| Compound | Space group | System | Functional | V/N [Å³/atom] |
|---|---|---|---|---|
| Ca1 Ni3 Si2 | P6/mmm | +2% biaxial strain in the (10-10) plane | r2SCAN | 14 |
| C6 Co1 Cs2 N6 Na1 | Fm-3m | - | PBEsol | 20 |
| Hf2 Pt2 S3 Se5 | Pm | - | r2SCAN+rVV10 | 22 |
| As1 Au4 Bi2 P1 Sr4 | P3m1 | - | PET-MAD-S 1.6 (machine-learned potential) | 27 |